r²SCAN run on Hf2V2WO12 [Pbcn, #60] finished: IR intensity of the strongest mode = 5556 km/mol per formula unit, summed intensity of all IR-active modes per unit volume = 84.85 km/mol per Å³, relative contribution of the strongest band to the total infrared intensity = 22 %, highest Γ-point phonon frequency without LO–TO splitting = 1041 cm^-1